First-principles data

| Compound | Symmetry | Case | Method | Remark | Result |
|---|---|---|---|---|---|
| the reaction Si2H6* → 2 SiH3* on Si-terminated NbSi2(10-12) precovered with 7.8 CH3O per nm² | - | 1.53 nm² cell | optB88-vdW//rev-vdW-DF2 | the same calculation in rev-vdW-DF2 missed its lab check on clean surfaces' barriers; the surface itself rearranges; an adsorbed state may be short-lived; it may split as it lands; the barrier may be too low, as DFT didn't follow the whole path | activation barrier from the adsorbed reactant 2.88 eV |
| fluorine incorporated in place of oxygen in an amorphous oxide of In, Ga and Zn in the atomic ratio 3:2:1 | - | at an O site originally bonded to Ga at 1.88 Å, Zn at 2.15 Å, In at 2.17 Å, Ga at 2.25 Å | r2SCAN | a learned potential made the glass; not checked against measurements; one site in one model | Fermi level, counted upwards from the conduction band minimum, at which the ion takes two electrons and parts into a neutral O vacancy and a distant ion (charge +1) 0.56 eV |
| Al(C2H5)2 on the Al/Ru-terminated (110) surface of RuAl | - | - | rev-vdW-DF2 | this method missed its lab check | formation energy (against Al(s), CH4(g) and H2(g)) 0.92 eV |
| isolated Cr adatom on free-standing 1H-phase monolayer MoS2 with one S vacancy in the top surface, strained biaxially by +2% (tensile) | - | - | HSE06+rVV10 on r²SCAN+rVV10 geometries | not checked against measurements; the top is a crossing of two electronic states; assumes that the spin changes freely | barrier to pass through the sheet from where it lands (from above) 4.25 eV; barrier to pass through the sheet from where it lands (from below) 3.36 eV |
| clean m-ZrO2(-111) | - | O atom (bonded to C; one of 3 alike) of intact adsorbed dicobalt hexacarbonyl tert-butylacetylene, coverage 0.75 × 10¹⁴ cm⁻² | r²SCAN+rVV10 | at best metastable, as a reacted form is lower | bond length O-C 1.16 Å; height above the adsorbate-free surface's top heavy atom 1.7 Å |
| non-crystalline Ga-Zn oxide of metal composition Ga:Zn = 1:2 | - | O atom (bonded to 4 Zn at 1.95 to 2.01 Å), melt-quench model no. 6, without defects | r²SCAN with semicore states | such values missed their lab check; a learned potential made the glass | quadrupole coupling C_Q of ¹⁷O 2.84 MHz |
| (101)-oriented alpha-cristobalite SiO2 with a silanol number of 4.9 OH/nm2 (all single silanols) | - | reaction Sn-O-H* + InMe3 → Sn-O-InMe2* + CH4 (next cycle's ligand exchange; following O-H* + SnCl4 → O-SnCl3* + HCl and then O-SnCl3* + H2O → O-SnCl2(OH)* + HCl and then O-SnCl2(OH)* + H2O → O-SnCl(OH)2* + HCl and then O-SnCl(OH)2* + H2O → O-Sn(OH)3* + HCl; the grafted Sn is bonded to one O and one OH of the surface), 1.63 nm² supercell | r²SCAN+rVV10 | this method missed its lab check on barriers; other bonds change too; the starting surface has a lower form | activation barrier (from the adsorbed state) 0.64 eV; transition-state energy (relative to the separated reactants) -0.39 eV; reverse barrier (from the adsorbed products) 1.54 eV; overall barrier (largest rise from any state to a later one, desorption included) 0.64 eV |
| SiO2/Si0.75Ge0.25(110) strained to Si | - | Si dangling bond (backed by three Si, a centre of the Pb family) near the interface, 0.7 Å into the Si0.75Ge0.25 from interface 2, total charge 0, reaction: Si-H + H′2 → Si-H′ + HH′ | HSE06 + transition-state theory with a kT/h prefactor | one path at one site in one model; this method missed its lab check | log10 of the zero-point-corrected forward rate per second (at 125 °C) -17.2; log10 of the zero-point-corrected forward rate per second (at 400 °C) -4.6; log10 of the zero-point-corrected reverse rate per second (at 125 °C) -17.1; log10 of the zero-point-corrected reverse rate per second (at 400 °C) -4.6 |
| α-aluminium oxide | R-3c | point defect Zr(Al), q = +1 | r²SCAN + T-matrix | not checked against measurements; the defect's scattering is probably a little low; a charged defect's resonance can depend on the cell's size | lowest resonant phonon-scattering frequency (sharp or broad, from the scattering phase shifts) 4.2 THz |
| bare (0001)-oriented Ru | - | band of the antisymmetric deformation of CH3 bonded to three Ru (4 modes per cell) at the reacting site before the step AlMe2* → AlMe* + Me* (earlier: AlMe3 monomer dissociates at its bond to Me), cell area 1.0 nm² | rev-vdW-DF2 | not checked against measurements; one Me had left the Al atom beforehand, which the equation doesn't show; other bonds also changed, which the equation doesn't show | infrared intensity (per cell, field normal to the surface) 0.0 km/mol |
| In2O3 in the amorphous phase | - | O atom (bonded to 3 In at 2.06 to 2.12 Å) (the lower in coupling of 2 such), melt-quench model no. 6, without defects | LAK on r²SCAN geometries | such values missed their lab check; a learned potential made the glass | quadrupole coupling C_Q of ¹⁷O 4.67 MHz |
| calcium difluoride | Fm-3m | point defect H(i), total magnetization (μB): 1 for q = 0, 0 for q = -1 | HISS | one charge is never the lowest (negative U) | mass-weighted displacement ΔQ between the charge states (0/-1) 2.79 amu^½ Å; largest displacement of an atom between the charge states (0/-1) 0.14 Å |
| Si diffusion along the Σ = 9 (114)[1-10] symmetric tilt boundary in body-centered cubic Mo | - | - | r2SCAN | this method missed its lab check | activation energy including any defect formation (along [1-10]) 2.19 eV; activation energy including any defect formation (along [22-1]) 4.02 eV |
| unpassivated β-Ga2O3 (010) surface | - | etch step *GaF + HF(g) → *GaF-F + H (on 1 O), where F is shared with Ga (HF splitting its H-F bond; once the site has reacted with 1 HF), 1.37 nm² surface cell | r²SCAN+rVV10 | a surface atom is also pulled from its site; the surface is metastable, as it has a lower form | computed gap of the thin slab with its surface states (with the products adsorbed) 1.83 eV |
| amorphous oxide with a metal composition of In:Ga:Zn = 2:1:2 | - | Zn atom (bonded to 4 O at 1.92 to 2.08 Å), melt-quench model no. 6, without defects | LAK on r²SCAN geometries | such values missed their lab check; a learned potential made the glass | quadrupole coupling C_Q of ⁶⁷Zn -18.8 MHz |
| gas-phase dissociative electron attachment e⁻ + Co(CO)2(NO)(py) → Co(CO)2(py) + NO⁻ | - | py: pyridine | ωB97M-V//ωB97X-D3(BJ) | not checked against measurements; spin-contaminated | thermochemical threshold energy at 0 K 1.66 eV |
| Ga on As's site near the interface of HfO2 on GaAs(110) | - | 5.2 Å into the GaAs from interface 1, the upper (110) face of GaAs against HfO2, at a site bonded to 4 Ga | TASK | one site in one model; its depth differs with its charge; the same calculation in HSE06 missed its lab check | effective correlation energy U (charge +1) 0.25 eV |
| aqueous cleavage of the Si-H bond in Si(SiH3)2(OH)-H (Si cluster model) by HF with H3O⁺ | - | 3 additional explicit water molecules, 1 M preassociated etchant, associative pathway | r²SCAN-D4/SMD//B3LYP-D4 | this method missed its lab check | Gibbs energy of the reactant complex relative to the separated reactants (25 °C) 25.0 kJ/mol; Gibbs energy of the first transition state relative to the separated reactants (Si-F forms and 2 H transfers, 25 °C) 46.3 kJ/mol; Gibbs energy of the intermediate relative to the separated reactants (adduct, 25 °C) 27.3 kJ/mol; Gibbs energy of the second transition state relative to the separated reactants (Si-H breaks and 2 H transfers, 25 °C) 54.2 kJ/mol; Gibbs energy of the product complex relative to the separated reactants (25 °C) -66.0 kJ/mol |
| CF3 on H-terminated Si(111), all top-layer Si dangling bonds capped by H | - | coverage 0.87 per nm², reacted: CHF3 (with H from the surface, unbound) | ωB97M-V//r²SCAN+rVV10 | not checked against measurements; other products may be lower | reactive adsorption energy from the gas (negative if exothermic) -1.35 eV |
| Co_i in amorphous Nb2O5 | - | most stable site in each amorphous cell, cell-averaged | PBEsol on r²SCAN geometries | not checked against measurements; a learned potential made the glass; this method may prefer other sites | transition level above valence band (+3/+2) 1.60 eV |
| a-Si:H with C_H = 10 at.% (simulation cell: H12Si108) | - | reaction Si-Si + H2S → Si-SH + H-Si of one molecule with one Si-Si bond, one site selected for a low TS, d(Si–Si) = 2.39 Å, neighbors: 4 Si (attacked atom), 4 Si (leaving atom), angles to the bond at the leaving atom = 94°, 120°, 124° | r²SCAN+rVV10 | this method missed its lab check on reaction energies; a learned potential made the glass; some cells of the glass have a lower form | free energy of reaction (each gas at 1 bar, 25 °C) 0.53 eV; free energy of reaction (each gas at 1 bar, 400 °C) 1.13 eV; free energy of reaction (each gas at 1 bar, 900 °C) 1.87 eV |
| initially clean Rh(100) after adsorption of 20.9 F atoms per nm² | - | 1.15 nm² surface cell | r²SCAN+rVV10 | a rebuilt layer, which a real surface needn't reach; its electronic state is in doubt; r2SCAN+rVV10's magnetism here may be an artefact | mean Bader charge before the modification (lifted surface Rh bonded to 6 F of the added atoms) -0.04 e; mean Bader charge after the modification (lifted surface Rh bonded to 6 F of the added atoms) 1.79 e; mean length of the intact back bonds to Rh before the modification (lifted surface Rh bonded to 6 F of the added atoms) 2.679 Å; mean length of the intact back bonds to Rh after the modification (lifted surface Rh bonded to 6 F of the added atoms) 3.301 Å |
| beta-carborundum | - | point defect Cr(i), +1 charge state with 5 unpaired e⁻ | PBEsol | - | on-site force constant of Cr (in any direction) 25.9 eV/Å² |
| wurtzite gallium(III) nitride | - | Be(Ga)-V(Ga), total magnetization (μB): 2 for q = +2, 1 for q = +1 | r²SCAN + one-dimensional multiphonon theory with HSE06 coupling | the same atoms are lower as another defect; from an extrapolated curve; such values missed their lab check badly, and real capture can be far faster | direct multiphonon capture cross-section at 300 K (hole capture at charge +1) 8.1e-20 cm² |